| Crystal | Space group | Case | measured | Method | Formation energy per atom [eV/atom] |
|---|---|---|---|---|---|
| Ca$_3$CuIrO$_6$ | C2/c, No. 15 | - | - | r2SCAN | -2.2 |
| V0.25Ga1.75O3 | R-3c | random alloy | - | r²SCAN+U | -2.2 |
| AgIn$_{0.65}$Al$_{0.35}$Te$_2$ | I-42d, No. 122 | disordered solid solution | - | r²SCAN+rVV10 | -0.3 |
| W$_{0.85}$Zr$_{0.15}$S$_2$ | R3m, No. 160 | disordered solid solution | - | r²SCAN+rVV10 | -1.0 |
| ScInN (Sc content 75.4%) | Fm-3m, No. 225 | disordered solid solution | - | r2SCAN | -1.6 |
| SrMo$_{0.5}$Cr$_{0.5}$O$_4$ | I4$_1$/a, No. 88 | disordered solid solution | - | r2SCAN | -2.7 |
| CuGa(Te$_{0.375}$Se$_{0.625}$)$_2$ | I-42d, No. 122 | disordered solid solution | - | r²SCAN+rVV10 | -0.5 |
| LuMn$_4$P$_2$ | P4$_2$/mnm, No. 136 | - | - | r2SCAN | -0.7 |
| Ta$_3$Mo$_3$N$_4$ | P4mm, No. 99 | - | - | r2SCAN | -0.9 |
| MoC$_{0.5}$P$_{0.5}$ | P-6m2, No. 187 | disordered solid solution | - | r2SCAN | -0.2 |
| CaFe3O5 | Cmcm | - | - | r²SCAN+U | -2.0 |
| double perovskite WMnCa₂O₆ | - | - | - | r²SCAN+U | -2.8 |
| MgSi0.875Ge0.125N2 | Pna21 | random alloy | - | r2SCAN | -1.3 |
| Al$_{0.5}$Mn$_{0.5}$B$_2$ | P6/mmm, No. 191 | disordered solid solution | - | r2SCAN | -0.2 |
| NaAg$_2$TcF$_8$ | P2/m, No. 10 | - | - | r²SCAN+rVV10 | -2.1 |
| MnPdTe$_2$ | R3m, No. 160 | - | - | r²SCAN+rVV10 | -0.4 |
| ZrRh$_{0.5}$Co$_{0.5}$P | Pnma, No. 62 | disordered solid solution | - | r2SCAN | -1.3 |
| CdTeSe (Se content 62.9%) | F-43m, No. 216 | disordered solid solution | - | r²SCAN+rVV10 | -0.6 |
| InN | - | - | formation enthalpy -21 kJ/mol (wurtzite, 298 K) | r2SCAN | -0.1 |
| LaCu$_{0.25}$Rh$_{0.75}$Ge$_2$ | Cmcm, No. 63 | disordered solid solution | - | r2SCAN | -0.9 |
| Ca2CoReO6 | P21/c | - | - | r²SCAN+U | -2.4 |
| CaV$_2$O$_6$ | C2/m, No. 12 | - | formation enthalpy -2330 kJ/mol, or -2.683 eV/atom (298 K) | r2SCAN | -2.8 |
| CaAu$_{0.75}$Cu$_{0.25}$In$_2$ | Cmcm, No. 63 | disordered solid solution | - | r2SCAN | -0.6 |
| NaV$_3$(PO$_4$)$_3$ | Ima2, No. 46 | - | - | r2SCAN | -2.5 |